First-principles data

We ran r2SCAN on the (010) surface of Ta2Be3 in Cmcm and found that its electron work function is 5.0 eV.

We ran r2SCAN on ReTeSe in #2 and found that its shear modulus is 24 GPa and its modulus of elasticity is 59 GPa.

When zircon-type ScVO4 in I41/amd is calculated with r2SCAN (on a learned potential's structures, which DFT didn't relax again where its forces were small, with any size correction from that potential's own relaxations), the interstitial Cu migration barrier along the lowest-energy path is 0.04 eV.

We ran a hydrogen-like model (on r2SCAN+rVV10's band mass) on Mg_i in ordered Hg0.5Cd0.5Te in #115 (remark: a hydrogen-like estimate) and found that its EC − ED is 0.00 eV and its ionisation energy of the defect's deepest level with respect to the closer band edge is 0.01 eV.